1. gas-phase reaction SiH2Br2 → SiHBr + HBr: transition-state theory on ωB97M-V with Lindemann falloff (remark: this method missed its lab check on main-group rates) log10(k/s⁻¹) at 300 °C and 100 Pa N$_2$ -11.2
2. Ti2PbC in P63/mmc, averaged over orientations, single crystal with fully diffuse surfaces: PBEsol + a Boltzmann size-effect model (remark: not checked against measurements; its bulk resistivity comes from a calculation that missed its lab check) line resistivity at 295 K (5 nm CD, aspect ratio 1) 62.0 μΩ-cm, line resistivity at 295 K (10 nm CD, aspect ratio 1) 42.8 μΩ-cm, line resistivity at 295 K (20 nm CD, aspect ratio 1) 33.2 μΩ-cm, line resistivity at 295 K (50 nm CD, aspect ratio 1) 27.8 μΩ-cm
3. the reaction Ru(acac)2(CO)2(g) + 6 H2O(g) → Ru(s) + 12 CO(g) + 13 H2(g), acac: acetylacetonate: ωB97M-V with measured sublimation enthalpies (remark: this method missed its lab check) Δ$_r$H(298 K) 12.82 eV
4. Si(100)-(2×1) passivated with one H per dimer atom (two per dimer), etch step (*Si)2Si(OH)2 + H2O(g) → (*Si)Si(OH)3 + *SiH (H2O breaking the Si-Si back bond; once the site has reacted with 1 H2O), 1.18 nm² slab cell: transition-state theory on r2SCAN+rVV10 (remark: this method missed its lab check on barriers) log10 of the gas-surface reaction rate per open site in s⁻¹ at 1 Torr and 25 °C, gas phase as the initial state -13.1, log10 of the gas-surface reaction rate per open site in s⁻¹ at 1 Torr and 250 °C, gas phase as the initial state -6.9, log10 of the gas-surface reaction rate per open site in s⁻¹ at 1 Torr and 600 °C, gas phase as the initial state -3.4, log10 of the rate coefficient in s⁻¹ for crossing the activation barrier from the adsorbed state, 25 °C -10.0, log10 of the rate coefficient in s⁻¹ for crossing the activation barrier from the adsorbed state, 250 °C -0.7, log10 of the rate coefficient in s⁻¹ for crossing the activation barrier from the adsorbed state, 600 °C 4.2
5. Mo$_3$Si in Pm-3n, random distribution of molybdenum vacancies, c = 6.2/100 per lattice site, or 8% relative to Mo sites only: GGA-PBEsol typical Si–Si NN distance 4.09 Å, typical distance d(Si–Mo) to the closest Mo atom 2.61 Å, typical Mo–Mo NN distance 2.42 Å
6. the gas-phase silylation TaI5 + SiH2Cl2 → Ta(SiHCl2)I4 + HI: PW6B95-D3(BJ)//ωB97X-D3(BJ) (remark: not checked against measurements) 298 K activation enthalpy for the singlet channel measured from the separated-reactant asymptote 87.0 kJ mol⁻¹
7. gas-phase dissociative electron attachment e⁻ + SiMe2(SiMe3) → SiMe(SiMe3) + CH3⁻: B2GP-PLYP-D3(BJ)//ωB97X-D3(BJ) (remark: not checked against measurements) 0 K thermochemical threshold energy 2.98 eV
8. the reaction CH2NH2* → CH2NH* + H* on Mo(111): harmonic transition-state theory on optB88-vdW//rev-vdW-DF2 (remark: the same calculation in rev-vdW-DF2 missed its lab check on barriers) log10 of the rate constant of the forward reaction in s⁻¹ at 200 °C 5.4, log10 of the rate constant of the forward reaction in s⁻¹ at 300 °C 6.8, log10 of the rate constant of the forward reaction in s⁻¹ at 400 °C 7.7, log10(k$_{rev}$/s⁻¹) at 300 °C, per site at unit coverages 0.3